a-InGaZnO₄ (low density, 4.75 g/cc), H atom (neighbours Ga at 1.54 Å (which has 3 O); nearest O at 2.80 and 2.81 Å) at interstitial H (charge -1; as H on metal; nearest metals Ga at 1.5 Å, Ga at 3.6 Å, Ga at 3.6 Å and Zn at 3.9 Å) | LAK on r2SCAN geometries (remark: such values missed their lab check, which had only other elements; a learned potential made the glass; usually not the lowest form at this charge) | ²H quadrupole coupling constant C_Q: 0.082 MHz | electric field gradient asymmetry parameter: 0.02